We ran r2SCAN on an O atom (bonded to 1 In and 2 Zn; 3.53 Å from the defect) at an O vacancy holding one H (charge -1; as H on metal; the missing O was bonded to 1 In, 1 Ga and 1 Zn; nearest metals In at 1.7 Å, Zn at 1.8 Å, Ga at 2.3 Å, In at 3.7 Å and In at 4.2 Å) in low-density amorphous structure of InGaZnO4 at 4.75 grams per cubic centimetre (remark: such values missed their lab check; a learned potential made the glass; metals trap two of the electrons, and in HSE06 such forms are almost never as stable as charge +1; the sign means little, as η is near 1) and found that its ¹⁷O QCC (C_Q) is 5.13 MHz and its η_Q is 0.98.